RhCuAl2 (P4mm), (001) biaxial strain, ε = -1%
functional: PET-MAD-S 1.6 (machine-learned potential)
strain energy per atom: 1.756 meV/atom
mean in-plane normal stress in the tension-positive convention: -2.070 GPa

TiNbN2 (P4/mmm), -2.4% biaxial strain in the (001) plane
functional: WC
density of states within about 0.2 eV of the Fermi energy: 0.439 states/eV per atom
mean Fermi speed: 7.883 10⁵ m/s
strain energy per atom: 28.24 meV/atom
mean in-plane normal stress in the tension-positive convention: -20.01 GPa